Calculations on C on B's site next to C on B's site in BN (F-43m) (charge -1, spin 1/2, about C1 symmetry, nucleus: B with 4 N at 1.49 to 1.59 Å, 2.81 Å from the atom with the most spin) with HSE (remark: this charge is never the stable one) yield a ¹¹B nuclear quadrupole coupling eQV_zz/h of -0.85 MHz, a quadrupole asymmetry parameter of 0.34, a spin-up minus spin-down electron count in the atom's Voronoi cell of 0.004 electrons, a local s-channel spin population (PAW-sphere projection) of -0.002 electrons and a spin-up minus spin-down p occupation in the atom's PAW sphere of -0.003 electrons.